Computed values

Task: estimate the HSE result for Pb2Zn2S3Te (P3m1).
Answer: conduction-band effective mass 0.52 m₀